DFT results

With DFT-r2SCAN, we obtain for Sn migration by the interstitial mechanism in Si (Fd-3m) (diamond-cubic, charge +2) an Em (3D) of 1.32 eV. Calculations on interstitial As (As_i) diffusion in bixbyite Y2O3 (1- charge state) with DFT-r2SCAN (remark: this method missed its lab check) yield an Em (3D) of 1.16 eV. Calculations on interstitial La (La_i) diffusion in zinc-blende InP (3+ charge state) with RPA+ on HSE06's orbitals yield an Em (3D) of 0.89 eV. Calculations on interstitial S (S_i) diffusion in zinc-blende ZnSe (neutral charge state) with RPA+ on HSE06's orbitals (remark: this method missed its lab check) yield an Em (3D) of 0.35 eV. Calculations on N migration by the interstitial mechanism in SrTiO3 (tetragonal, charge +3) with DFT-HSE06 (remark: this method missed its lab check) yield an Em in the (0 0 1) plane of 0.53 eV. With DFT-HSE06, we obtain for interstitial Li (Li_i) diffusion in zinc-blende GaAs (F-43m) (1+ charge state) an Em (3D) of 0.52 eV. With CCSD(T) embedded in RPA+, we obtain for Ag migration by the interstitial mechanism in SiC (4H, charge +1) (remark: this method missed its lab check) an Em in the (0 0 1) plane of 0.47 eV. With CCSD(T) embedded in RPA+, we obtain for Co migration by the interstitial mechanism in Si2N2O (orthorhombic, charge 0, unpaired electrons: 1) (remark: The region's orbitals weren't clearly set apart from the rest in both structures, so the two regions may not be alike; The program warned of embedding_open_shell_cut; this method missed its lab check) a [0 0 1] migration barrier of 0.68 eV.